Computed values

With r²SCAN+U+rVV10, we obtain for RbZnCrCl<sub>6</sub> (P312, #149) a mean electron mass of 14.00 m_e.
Calculations on Sr<sub>2</sub>InUS<sub>6</sub> (R3, #146) with r²SCAN+rVV10 yield a mean electron mass of 2.30 m_e.
With r²SCAN, we obtain for Li<sub>2</sub>IrCuH<sub>6</sub> (P-3m1, #164) a mean electron mass of 0.54 m_e.
With r²SCAN, we obtain for BaCaSn (P4/nmm, #129) a mean electron mass of 0.22 m_e.